Simulation summary

| compound | case | method | remark | E<sub>f</sub>/atom, referenced to the bulk metal [eV] | E<sub>bind</sub> per atom, free-atom reference (positive = stable) [eV] |
|---|---|---|---|---|---|
| Ru_3/CH<sub>3</sub>–Si(111) (one CH<sub>3</sub> on each top-layer Si atom) | lowest form found, unreacted with the surface | r²SCAN+rVV10 | this method missed its lab check; rests on an intact structure that is metastable against reacting with the surface | 4.17 | 2.50 |